* ordered Sn0.5Ge0.5Se0.5Te0.5 (Pmc21, No. 26), 2D slab, 2 layers: r2SCAN (remark: doubtful) electron affinity 3.5 eV
* SbScSeTe2, 2D slab: vdW-DF-cx electron affinity 4.4 eV
* NiO4W (P2/c, No. 13), (001) surface, 5.0 Å film: revPBE electron affinity 5.9 eV
* 2H-CSi, (11-20) surface, 7.7 Å film, hydrogen-capped: PBEsol electron affinity 2.3 eV
* Al2As2GaP (P3m1, No. 156), (11-20) surface, 7.9 Å film: PBE0@PBE electron affinity 3.7 eV
* LaOSbZn (P4/nmm, No. 129), (100) surface, 8.4 Å film: optB88-vdW electron affinity 2.3 eV
* As2CaZn2 (P-3m1, No. 164), (10-11) surface, 9.7 Å film: r2SCAN+rVV10 electron affinity 3.9 eV
* GaInS3 (C2/m, No. 12), (100) surface, 8.0 Å film: r2SCAN+rVV10 electron affinity 5.1 eV
* GePbSSe (Pmn21, No. 31), (100) surface, 4.0 Å film: PBEsol electron affinity 3.7 eV
* beta-F2Sn (P212121, No. 19), (001) surface, 12.4 Å film: HSE06@PBE (remark: doubtful: the cells may differ in a second way, such as a distortion that only some of them made, so their differences needn't come from the stated change) electron affinity 2.0 eV
* S4SnTi, slab cut parallel to the (110) plane, about 8 Å thick (on the ordered crystal's own axes): r2SCAN electron affinity 5.5 eV
* BiSbTe3 (Cm, No. 8), 2D slab, 2 layers: PBEsol+D3 electron affinity 4.2 eV